Calculated properties

| Compound | Theory | Remark | E$_{ads}$ (vs. isolated atom, negative = bound) [eV] |
|---|---|---|---|
| isolated W adatom on Mo(110) with 25% Pd in the top layer | RPBE | the same calculation in r2SCAN+rVV10 missed its lab check on metal adatoms; the added element's arrangement is assumed | -6.015 |